Calculated properties

crystal; space group; case; theory; remark; result; lab value
indium sulfide InS; P-6m2; -; r2SCAN+D3(BJ); doubtful; lattice thermal conductivity along the c axis at 300 K 1.631 W/(m K); -
calcium niobium vanadium oxide Ca3NbVO8; Cm; -; N12; -; calculated band gap 3.42 eV; -
cubic CdSe; F-43m; -0.8% uniaxial strain along [111]; DFT (r2SCAN); -; calculated smallest direct gap 1.000 eV; unstrained CdSe (sphalerite, F-43m): band gap 1.7 eV (300 K, direct)
La2Cu4ZnHg3 intermetallic; C222; -; DFT-PBEsol; -; "density of states within about 0.4 eV of the Fermi level 0.617 states/eV per atom; shear modulus (Hill average) 20.24 GPa; Young's modulus (Hill average) 56.32 GPa; highest zone-centre vibration of the computed cell 230.4 cm⁻¹; energy of mixing from LaCu2Zn2 and LaCu2Hg2 in the I4/mmm structure 3.440 meV/atom; Poisson's ratio (Hill average) 0.391"; -
Ga4AlP4As; I-4m2; -; GFN1-xTB (tight binding); -; lowest optical phonon at the zone centre (negative if imaginary) 61.60 cm⁻¹; -
TaW2Nb intermetallic; C2/m; -; WC; -; "density of states within about 0.2 eV of the Fermi level 0.750 states/eV per atom; mean Fermi velocity 6.207 10⁵ m/s"; -
Ca2Cd3Se4Te; Cm; -; DFT (LDA); doubtful: it includes the strain energy of another functional's geometry; energy of mixing from Ca5Se4Te and Cd5Se4Te in the I4/m structure 17.66 meV/atom; -
TiAs2O6H2; P-3; -; SevenNet-0+D3(BJ) (machine-learned potential); -; "shear modulus (Hill average) 19.59 GPa; Young's modulus (Hill average) 42.41 GPa; elastic constant C11 86.20 GPa; elastic constant C12 -3.66 GPa; elastic constant C13 10.32 GPa; elastic constant C33 9.86 GPa"; -
NdGeBi; Cmcm; -; SevenNet-l3i5 (machine-learned potential); -; formation energy -0.65 eV/atom; -
NaTlTeSe4; Cm; -; DFT (r2SCAN); without LO-TO splitting; highest zone-center phonon frequency 253 cm-1; -
HfSeH2; R3m; -; mBJ; -; calculated band gap 1.57 eV; -
Cd5SSeTe3; R3m; +1.6% uniaxial strain along [0001], other dimensions held; hybrid DFT (HSE06); -; "calculated smallest direct gap 0.910 eV; energy relative to the unstrained cell 1.901 meV/atom; uniaxial stress, positive in tension 1.183 GPa"; -